DFT results

| formula | symmetry | system | method | remark | density of states at the Fermi level [states/(eV atom)] |
|---|---|---|---|---|---|
| Mo | Im-3m, #229 | random substitution of molybdenum by bromine, c = 3.0/100 per lattice site | LDA on PBEsol geometries | - | 0.61 |
| HfN | Fm-3m | free-standing 0.45 nm thick (100) film, 2 atomic layers | PBEsol + non-self-consistent spin-orbit coupling on rescaled r2SCAN geometries | - | 0.492 |
| TaN | Fm-3m, #225 | freestanding 0.99-nm-diameter nanowire oriented along the [100] direction, 32-atom Ta<sub>16</sub>N<sub>16</sub> repeat unit | RPBE on rescaled r2SCAN geometries | functionals differ widely on its moments | 0.677 |
| CoSi | P213 | randomly placed B atoms on Si sites, 12.0 per 100 lattice sites, or 24% of the Si sites, begun with parallel moments | PBEsol | - | 0.66 |